Calculated properties

the gas-phase ion-pair formation e⁻ + CH2CHO → CHCHO⁺ (rearranged) + H⁻ + e⁻, parent molecule: vinoxy radical; B2GP-PLYP-D3(BJ)//ωB97X-D3(BJ) (remark: not checked against measurements); thermochemical threshold at 0 K: 10.41 eV
surface reaction SiHCl₂_ads → SiCl₂_ads + H_ads on single-crystal Rh(211); harmonic transition-state theory on rev-vdW-DF2 (remark: this method missed its lab check on barriers; the saddle is mainly another motion than the bond's breaking); decadic logarithm of the forward rate coefficient in s⁻¹ at 200 °C: 9.8; decadic logarithm of the forward rate coefficient in s⁻¹ at 300 °C: 10.3; decadic logarithm of the forward rate coefficient in s⁻¹ at 400 °C: 10.6; log10 of the reverse reaction rate per site in s⁻¹ at unit coverages and 300 °C: 1.5